Computed values

We ran r2SCAN+U on Sr3FeSn2O9 [P-3m1, No. 164] (remark: has imaginary modes; may be too low, without LO-TO splitting) and found that its highest phonon frequency is 827 cm-1. We ran r2SCAN+rVV10 on NiGeSe3 [C2/m] and found that its highest phonon frequency is 321 cm-1, its mean phonon frequency is 173 cm-1, its Debye temperature of the mean phonon frequency is 332 K, its widest phonon gap is 34 cm-1, its zero point energy is 32.2 meV/atom and its isochoric specific heat at 298 K is 0.315 J/(g K). When Ca2CuF6 [Cmce] is calculated with DFT-r2SCAN, the highest phonon frequency is 562 cm-1, the highest longitudinal phonon frequency at gamma is 561 cm-1, the mean phonon frequency is 264 cm-1, the Debye temperature of the mean phonon frequency is 507 K, the widest phonon gap is 34 cm-1 and the zero point energy is 49.1 meV/atom. We ran r2SCAN+U on Co3(BO3)2 [P21212, No. 18] and found that its highest phonon frequency is 1376 cm-1, its highest longitudinal phonon frequency at gamma is 1369 cm-1, its mean phonon frequency is 489 cm-1, its Debye temperature of the mean phonon frequency is 938 K, its widest phonon gap is 238 cm-1 and its zero point energy is 91.0 meV/atom.